Calculated properties

MgZn7O8 [#156], (0001) biaxial strain, ε = -1%
functional: DFT (PBEsol)
computed lowest direct band-gap energy E_dir: 0.839 eV

MoWSSe3 [P3m1]
functional: DFT (PBE)
computed lowest direct band-gap energy E_dir: 1.518 eV

KRbSn2O3 [#166]
functional: DFT (PBE)
computed lowest direct band-gap energy E_dir: 1.272 eV

RbBr [#221]
functional: DFT-LDA
computed lowest direct band-gap energy E_dir: 4.267 eV
measured: RbBr (Fm-3m): band gap = 7.7 eV (single crystal)

Sc2GaN3 [P-3m1], -1.6% uniaxial strain along [11-20]
functional: TASK
computed lowest direct band-gap energy E_dir: 2.727 eV

SnWO5 [Pmc21], -0.8% biaxial strain in the (100) plane
functional: DFT (PBE)
computed lowest direct band-gap energy E_dir: 2.099 eV

AuSbSSe [#160], under 1 GPa pressure
functional: DFT (PBE)
computed lowest direct band-gap energy E_dir: 1.528 eV

Ge4SSe3 [Pm], at 2 GPa
functional: HSE06 hybrid DFT
computed lowest direct band-gap energy E_dir: 1.454 eV

CaSrZrSnO6 [#216]
functional: DFT (PBEsol)
computed lowest direct band-gap energy E_dir: 3.885 eV

InGaP2 [#115], cell parameters taken from InGaAs2
functional: HSE06 hybrid DFT
computed lowest direct band-gap energy E_dir: 1.110 eV
measured: unstrained Ga0.5In0.5P (alloy, F-43m): band gap = 1.9 eV (298 K, direct, random alloy (disordered Ga/In))

Na2Bi2SO3 [Imm2], at 4 GPa
functional: HSEsol
computed lowest direct band-gap energy E_dir: 2.105 eV

ZrSi3O8 [R3m], at 1.5 GPa
functional: HSE06@PBE
computed lowest direct band-gap energy E_dir: 6.130 eV

CeOSe [#216], cell parameters taken from CeOS
functional: HSE06 hybrid DFT
computed lowest direct band-gap energy E_dir: 2.472 eV

paraelectric LiTaO3, uniaxial strain ε = -2.25% along [1-100]
functional: GLLB-SC
computed lowest direct band-gap energy E_dir: 5.892 eV
measured: unstrained LiTaO3 (R3c): smallest direct gap = 4.9 eV (298 K)

AlNbAs2Br2, two-dimensional crystal
functional: DFT (PBEsol)
computed lowest direct band-gap energy E_dir: 0.751 eV

K4I3Cl [Pm-3m]
functional: PBE+D3
computed lowest direct band-gap energy E_dir: 4.047 eV